DFT results

Formula & Space group & System & Functional & Remark & Result \\
\hline
NaLiAl2O4 & R-3m & 1 + 1 superlattice & r²SCAN+D4 & - & formation energy -2.98 eV/atom \\
monoclinic Nb2TaS6H3 & Cm, #8 & on the lattice of TaNb2Se6H3 & rVV10 & without LO-TO splitting & highest-frequency Γ mode without LO–TO splitting 1227 cm^-1 \\
monoclinic scandium hafnium titanium phosphide Sc3HfTi2P6 & C2/m, #12 & - & HSE06 hybrid DFT & - & calculated band gap 0.00 eV \\
MgCu2SiSeTe3 & Cm & - & mBEEF & doubtful: it includes the strain energy of another functional's geometry & formation energy -0.40 eV/atom \\
rhombohedral Zn4HgSTe4 & R3m, #160 & - & DFT (PBEsol) & - & lowest zone-center optical phonon frequency (negative if imaginary) 19.64 cm^-1 \\
Li2ReBr6 & R-3 & - & DD-r²SCANH & not the ground state & magnetic moment 0.33 μB/atom \\
In2AlN3 & P-3m1 & - & r²SCAN-L & - & calculated band gap 1.34 eV \\
CsPdBr3 & C2/m & - & HSE06 hybrid DFT & - & mean atomic volume 39.8 Å^3/atom \\